{"compound": "Ag₁₂AlSiSb₂", "space_group": "Fmm2, #42", "method": "GGA-PBEsol", "heat of formation [eV/atom]": 0.02}
{"compound": "TiBiRu₂O₆", "space_group": "R3, #146", "method": "GGA-PBEsol", "heat of formation [eV/atom]": -1.47}
{"compound": "SnGeO4", "space_group": "Cmmm", "method": "MACE-MPA-0 (machine-learned potential)", "heat of formation [eV/atom]": -1.76}
{"compound": "L12 FeCu₃", "space_group": "Pm3̄m, #221", "method": "DFT-LDA", "remark": "not the ground state", "heat of formation [eV/atom]": 0.25}